{"compound": "GaNi3RuY4", "space_group": "Cm", "method": "mBEEF", "remark": "doubtful: it includes the strain energy of another functional's geometry", "heat of formation [eV atom⁻¹]": -0.52}
{"compound": "post-titanite CaGe2O5", "system": "tin substitutional on calcium, 1 out of 4", "method": "DFT-HSE06", "a [Å]": 7.407, "b-axis length [Å]": 8.292, "cell length c [Å]": 5.755, "⟨d_NN⟩ (dopant site, 8-fold coordination) [Å]": 2.507, "ΔV_atom/V_atom [%]": 1.751}
{"compound": "Ba2I2MgS2", "space_group": "I4/mmm", "system": "tellurium substitutional on iodine, 1 out of 18", "method": "DFT-r2SCAN", "a [Å]": 4.996, "cell length c [Å]": 17.99, "⟨d_NN⟩ at the dopant site [Å]": 2.910, "ΔV_atom/V_atom [%]": -0.273}
{"compound": "Au2Se4SiSr", "space_group": "I222", "system": "antimony substitutional on selenium, 6.25% Sb doping", "method": "DFT-HSE06", "computed largest eigenvalue gap in the neighborhood of the Fermi level [eV]": 0.966, "computed HOMO-LUMO gap [eV]": 0.000}